When the reaction Ru(cyclo[C(CHCH3)CHCHCHCH])(EtCp)* → Ru(EtCp)* + cyclo[C(CHCH3)CHCHCHCH]* on Al-terminated RuAl(100) is calculated with harmonic transition-state theory on optB88-vdW//rev-vdW-DF2 (remark: the same calculation in rev-vdW-DF2 missed its lab check on barriers), the log10 of the reverse rate coefficient in s⁻¹ per surface site at 300 °C, for unit coverages of the reacting species is 0.9. When a surface O atom (bonded to H, O and Zr; donating an H bond to F; 0.2 Å above the adsorbate-free surface's top heavy atom) beside reacted F2 (split into 2 × F (on Zr)) on hydroxylated monoclinic ZrO2 (-111) facet with 4.5 μ-OH groups per nm² (adsorbed at a surface density of 0.75 × 10¹⁴ per cm²) is calculated with r2SCAN on r2SCAN+rVV10 geometries (remark: other products may be lower), the ground-state q_Bader(O) is -0.71 e. When sulfur solute at the Σ11[1-10](113) symmetrical tilt grain boundary in face-centered cubic copper (solute coverage of one atom per 0.85 nm²) is calculated with r²SCAN (remark: not checked against measurements), the ΔE_seg,FS from substitutional bulk Cu, solute in as-cleaved position, negative if bound is -2.18 eV. When vacant O site near the boundary between non-crystalline HfO2 and non-crystalline SiO2 (1.2 Å into the amorphous HfO2 from interface 1, total charge 0, reaction: the O vacancy + H2 → 2 H on its cations) is calculated with HISS (remark: one path at one site in one model; the H2 is bound to the site; may include a change elsewhere in the stack; not checked against measurements), the ΔEIS vs. neutral site + H2(g) is 0.58 eV, the energy at the top of the minimum-energy path relative to the unreacted neutral site and isolated H2 is 0.80 eV and the FS energy referenced to the separated reactants, neutral site and gas-phase H2 is -1.38 eV. We ran r²SCAN on an O atom (bonded to 1 In and 2 Ga; to 1 In, 1 Ga and 1 Zn without the defect; 2.53 Å from the defect) at an O vacancy holding one H (charge -1; as H on metal; the missing O was bonded to 1 In, 2 Ga and 1 Zn; nearest metals Zn at 1.8 Å, Ga at 2.2 Å, Ga at 2.4 Å, In at 2.5 Å and Ga at 2.9 Å) in amorphous InGaZnO4 (remark: such values missed their lab check; a learned potential made the glass; it may ionize in a larger cell; metals trap two of the electrons, and in HSE06 such forms are almost never as stable as charge +1; includes a lasting rearrangement of the glass) and found that its ¹⁷O quadrupole coupling constant (C_Q) is 3.86 MHz and its EFG tensor asymmetry is 0.12. We ran r²SCAN on a Ga atom (with a share of the trapped electrons; neighbours O at 1.89, 1.91 and 1.95 Å; nearest metal In at 2.64 Å; 1.43 Å from the defect) at an O vacancy (charge 0; the missing O was bonded to 1 In and 2 Ga; nearest metals Ga at 1.4 Å, In at 1.7 Å, Ga at 2.9 Å, Zn at 3.3 Å and Ga at 3.4 Å) in In-Ga-Zn oxide (amorphous, 1:2:1 metal atomic ratio) (remark: a learned potential made the glass) and found that its ns(defect) − ns(no defect) within the same atom's sphere is 0.10. We ran LC-ωPBE-D3(BJ)/SMD//B3LYP-D4 on the aqueous oxidation of the Ge-Si bond of GeH2(SiH3)-SiH3 (a cluster model of SiGe) by ClO⁻ (3 further explicit waters, etchant at 1 mol/L, one-step oxidation) (remark: this method missed its lab check; the change with temperature is unreliable; ωB97M-V's barriers for Ge and SiGe are far above those from measured etch rates) and found that its lg(k/s⁻¹) per bond from Eyring theory at 80 °C and c(etchant) = 1 mol/L is -0.3. We ran HSE06 on r2SCAN geometries on an extra Pb atom in hydrogenated amorphous silicon carbonitride (SiCN:H) with 39% H (charge +1, Fermi level at mid-gap, mean over cells' lowest sites) (remark: not checked against measurements; the glass is a bond-switching model; charge or spin leaves the guest in some cells) and found that its solution energy (atomic Pb reference) is -0.40 eV. We ran ωB97M-V/C-PCM//B3LYP-D4 on the aqueous cleavage of the B-O bond of BF2-OSi(OH)3 (a cluster model of borosilicate glass) by HF (3 further explicit waters, etchant at 1 mol/L, associative path) (remark: this method missed its lab check; the change with temperature is unreliable; rough, as its top isn't a saddle) and found that its lg(k/s⁻¹) per bond from Eyring theory at 80 °C and c(etchant) = 1 mol/L is 1.1. We ran LAK + Boltzmann transport with a constant relaxation time on monoclinic Al4Mo (space group Cm, monoclinic) (at the r2SCAN equilibrium geometry, lattice constants ordered c < a < b) (remark: the same calculation in r2SCAN missed its lab check on Hall coefficients for a constant mean free path; the mean Hall coefficient's sign depends on the scattering that is assumed; so anisotropic that a polycrystal's value can lie far from the mean) and found that its ordinary RH at 295 K (low-field limit, directional average, negative if electron-like) is -3.62 ×10⁻¹⁰ m³/C. We ran harmonic transition-state theory on rev-vdW-DF2 on *CH3C(O)NCH → *CH3C(O)NC + *H over Co(0001) (remark: this method missed its lab check on barriers) and found that its log10 of the forward rate coefficient in s⁻¹ at 200 °C is 10.1, its log10 of the forward rate coefficient in s⁻¹ at 300 °C is 10.7, its log10 of the forward rate coefficient in s⁻¹ at 400 °C is 11.2 and its log10 of the reverse rate coefficient in s⁻¹ per surface site at 300 °C, for unit coverages of the reacting species is 6.8. When Zn-site Hf with added H close to the a-Al2O3/a-InGaZn4O7 interface (distance from interface 1 into the amorphous InGaZn4O7: 2.3 Å) is calculated with HSE (remark: one site in one model; a metastable level; the glass itself may hold the carrier; this method missed its lab check), the (+2/+1) charge transition level above the VBM of amorphous InGaZn4O7 is 1.87 eV. We ran HSE on W on Hf's site next to a vacancy of Hf in HfZrO4 (space group Pc) (an ordered alloy, in its lowest form at each charge) (remark: the supercell may bias an open shell's anisotropy; it may have changed its form; not checked against measurements) and found that its thermodynamic transition level ε(-2/-3) relative to the valence band maximum at a hydrostatic volumetric strain of +1.5% is 3.678 eV, its Fermi level above EV at which the stable charge state changes between -2 and -3, with +2% biaxial strain in the (001) plane is 3.771 eV and its (-2/-3) charge transition level above the VBM at +1% strain under uniaxial stress along [100] is 3.742 eV. When an O-vacancy defect with NH added, near the a-HfO2/a-In3GaZn2O8 heterointerface (distance from interface 1 into the amorphous In3GaZn2O8: 0.5 Å) is calculated with r²SCAN (remark: one site in one model; the passivant doesn't stay bonded at the defect; not checked against measurements), the NH binding energy (positive = bound) vs. the free radical, charge state +1 before and after is 3.87 eV. When the Au–Bi pair (neutral atoms, isolated) (lowest-energy state found, with respect to the isolated atoms) is calculated with scalar-relativistic r2SCAN (remark: not checked against measurements), the two-body interaction energy at 0.45 Å separation is 8438.5 eV, the two-body interaction energy at 0.5 Å separation is 5899.0 eV, the two-body interaction energy at 0.6 Å separation is 3139.3 eV, the two-body interaction energy at 0.7 Å separation is 1794.2 eV, the two-body interaction energy at 0.8 Å separation is 1064.2 eV and the two-body interaction energy at 0.9 Å separation is 652.5 eV. When SiN(CH3)2 adsorbed on Ni/Si-terminated NiSi(111) is calculated with rev-vdW-DF2, the Bader net charge Q_ads is -0.31 e, the work function shift on adsorption at 1 adsorbate per 1.16 nm² is -0.93 eV and the highest-frequency harmonic mode of the adsorbate is 3023 cm^-1. When an Ag-on-Ti substitution (Ag_{Ti}) in rutile (TiO2) (total spin moment of 1 μB in the -2 charge state and 0 μB in the -3 charge state) is calculated with r²SCAN (remark: depends on the cell's size; such barriers missed their lab check, and real ones can be far lower), the classical thermal barrier for electron capture from the 1D configuration-coordinate model, starting charge state -2 is 0.08 eV and the Marcus activation energy for electron capture by the defect in charge state -2 is 0.07 eV. When the dissociation of CH3O* into CH3* and O* on N-terminated ε-TaN(10-11) is calculated with rev-vdW-DF2, the length of the breaking C-O bond in the transition state is 1.88 Å, the absolute value of the transition-state imaginary frequency, frozen slab is 624 cm^-1, the total net Bader charge of the adsorbed species in the TS geometry is -0.91 e and the zero-point vibrational energy correction to the forward reaction barrier is -0.12 eV. We ran r2SCAN-D4//PBE0-D3(BJ) on the gas-phase reaction Al(N(CH3)2)Cl2 → Al(N(CH3)2)Cl + Cl (remark: not checked against measurements) and found that its molar enthalpy of reaction at 298 K is 486.0 kJ/mol. When gaseous SiCl2(NHMe2) (name: dichloro(dimethylamine)silicon) is calculated with ωB97X-D3(BJ), the ZPE correction is 2.725 eV. When an O atom (neighbours Ga at 1.79 Å (which has 4 O), Ga at 1.88 Å (3 O), Zn at 2.03 Å (6 O); 2.68 Å from the defect) at an O vacancy (charge 0; the missing O was bonded to 1 In and 2 Ga; nearest metals Ga at 1.2 Å, In at 1.9 Å, Ga at 2.1 Å, Ga at 3.3 Å and Zn at 3.4 Å) in In-Ga-Zn oxide (amorphous, 2:1:2 metal atomic ratio) is calculated with r2SCAN ΔSCF (remark: not checked against measurements; a learned potential made the glass; it may ionize in a larger cell), the EB(O 1s) − ⟨EB(O 1s, defect-free film)⟩ is 0.06 eV. We ran r2SCAN+rVV10 on the reaction Sb (second layer) + Si (top layer) → Sb (top layer) + Si (second layer) (direct exchange between the top two layers; the two bonded atoms swap places directly, with no adatom or vacancy to help) on adsorbate-free Si(001)-(2×1) strained biaxially by +1.5% in the surface plane (surface cell area 2.44 nm²) (remark: not checked against measurements; a bare dimer is flat rather than buckled in some state; a structure isn't fully relaxed; its electronic state is in doubt; on this stretched face a flat dimer may be lower) and found that its ΔE‡_rev (referenced to an intermediate) is 2.14 eV. We ran r²SCAN on an In atom (bonded to 5 O at 2.08 to 2.15 Å) in In-Ga-Zn oxide (amorphous, 2:2:1 metal atomic ratio) (undefected host, quenched structure no. 8) (remark: such values missed their lab check, which had only other elements; a learned potential made the glass) and found that its ¹¹⁵In quadrupolar coupling constant C_Q is -109 MHz and its EFG tensor asymmetry is 0.35. We ran LC-ωPBE-D3(BJ)/SMD//B3LYP-D4 with no outer waters and a literature proton hydration energy on the aqueous half-reaction [VF(H2O)5]²⁺ + e⁻ ⇌ [VF(H2O)5]⁺ (remark: the same calculation in ωB97M-V/SMD missed its lab check; the method's mean absolute error on like measurements is 0.44 V) and found that its E⁰ vs. standard hydrogen electrode is -0.09 V.